Computed values

[DD-r2SCAN] ferroelectric orthorhombic HfO2, Mg_Hf–Mg_Hf, lowest-energy structure taken separately for each charge (remark: not checked against measurements): lowest principal value of the elastic dipole (positive if it expands the crystal) (charge -2, Fermi level at the valence band top) = -2.8 eV, middle principal value of the elastic dipole (positive if it expands the crystal) (charge -2, Fermi level at the valence band top) = 9.2 eV, highest principal value of the elastic dipole (positive if it expands the crystal) (charge -2, Fermi level at the valence band top) = 13.4 eV
[DFT-r2SCAN] C-type Y2O3, N_O–Si_Y, lowest-energy structure taken separately for each charge (remark: the supercell may bias an open shell's anisotropy; not checked against measurements): lowest principal value of the elastic dipole (positive if it expands the crystal) (charge +1, Fermi level at the valence band top) = -13.0 eV, middle principal value of the elastic dipole (positive if it expands the crystal) (charge +1, Fermi level at the valence band top) = -10.2 eV, highest principal value of the elastic dipole (positive if it expands the crystal) (charge +1, Fermi level at the valence band top) = -7.6 eV
[DD-r2SCAN] monoclinic Ga2O3, Ca_Ga–Zn_Ga, lowest-energy structure taken separately for each charge (remark: the supercell may bias an open shell's anisotropy; not checked against measurements): lowest principal value of the elastic dipole (positive if it expands the crystal) (charge -1, Fermi level at the valence band top) = 15.4 eV, middle principal value of the elastic dipole (positive if it expands the crystal) (charge -1, Fermi level at the valence band top) = 18.6 eV, highest principal value of the elastic dipole (positive if it expands the crystal) (charge -1, Fermi level at the valence band top) = 23.4 eV
[DFT-HSE06] zinc-blende GaAs in F-43m, Ta on Ga's site, in its lowest form at each charge: lowest principal value of the elastic dipole (positive if it expands the crystal) (charge +1, Fermi level at the valence band top) = 3.4 eV, middle principal value of the elastic dipole (positive if it expands the crystal) (charge +1, Fermi level at the valence band top) = 3.4 eV, highest principal value of the elastic dipole (positive if it expands the crystal) (charge +1, Fermi level at the valence band top) = 5.2 eV
[DFT-r2SCAN] 4H-SiC in P63mc, Al on Si's site next to Cl on C's site, in its lowest form at each charge (remark: not checked against measurements): lowest principal value of the elastic dipole (positive if it expands the crystal) (charge +1, Fermi level at the valence band top) = 12.3 eV, middle principal value of the elastic dipole (positive if it expands the crystal) (charge +1, Fermi level at the valence band top) = 22.4 eV, highest principal value of the elastic dipole (positive if it expands the crystal) (charge +1, Fermi level at the valence band top) = 24.8 eV
[DFT-HSE06] low quartz (SiO2), Zr_Si–V_O, lowest-energy structure taken separately for each charge (remark: the supercell may bias an open shell's anisotropy; not checked against measurements): lowest principal value of the elastic dipole (positive if it expands the crystal) (charge -1, Fermi level at the valence band top) = -0.7 eV, middle principal value of the elastic dipole (positive if it expands the crystal) (charge -1, Fermi level at the valence band top) = 4.8 eV, highest principal value of the elastic dipole (positive if it expands the crystal) (charge -1, Fermi level at the valence band top) = 7.5 eV
[DD-r2SCAN] α-Al2O3 in R-3c, La on Al's site next to Si on Al's site, in its lowest form at each charge (remark: not checked against measurements): lowest principal value of the elastic dipole (positive if it expands the crystal) (charge +1, Fermi level at the valence band top) = 20.6 eV, middle principal value of the elastic dipole (positive if it expands the crystal) (charge +1, Fermi level at the valence band top) = 28.1 eV, highest principal value of the elastic dipole (positive if it expands the crystal) (charge +1, Fermi level at the valence band top) = 28.1 eV
[DD-r2SCAN] wurtzite AlN in P63mc, hexagonal, Be_Al–Zn_Al, lowest-energy structure taken separately for each charge (remark: the spin is unsure; not checked against measurements): lowest principal value of the elastic dipole (positive if it expands the crystal) (charge 0) = 2.6 eV, middle principal value of the elastic dipole (positive if it expands the crystal) (charge 0) = 3.6 eV, highest principal value of the elastic dipole (positive if it expands the crystal) (charge 0) = 4.0 eV
[DFT-HSE06] wurtzite GaN in P63mc, hexagonal, Ca_Ga–Be_i, lowest-energy structure taken separately for each charge (remark: not checked against measurements): lowest principal value of the elastic dipole (positive if it expands the crystal) (charge +1, Fermi level at the valence band top) = 18.7 eV, middle principal value of the elastic dipole (positive if it expands the crystal) (charge +1, Fermi level at the valence band top) = 19.1 eV, highest principal value of the elastic dipole (positive if it expands the crystal) (charge +1, Fermi level at the valence band top) = 24.6 eV
[DFT-PBEsol] ZB InP, S_P–V_P, most stable configuration on the diffusion path (remark: the pair may not be bound; the same calculation in r2SCAN missed its lab check): lowest principal value of the elastic dipole (positive if it expands the crystal) (charge +2, Fermi level at the valence band top) = -6.3 eV, middle principal value of the elastic dipole (positive if it expands the crystal) (charge +2, Fermi level at the valence band top) = -1.4 eV, highest principal value of the elastic dipole (positive if it expands the crystal) (charge +2, Fermi level at the valence band top) = 1.0 eV